ThScGe4 in Amm2; r2SCAN; calculated bandgap 0.0 eV
Ca17PbGa18Se18S27 in P3m1; HSE06; calculated bandgap 1.4 eV
Nd2AgSe in R-3m; r²SCAN+rVV10; cell volume per atom 28 Å³/atom
scheelite calcium wolframate (001) surface; HSE06, as a correction to r²SCAN+U; depth of the HSE06 conduction band minimum below the vacuum level 2.99 eV; ionization energy (HSE06) 8.68 eV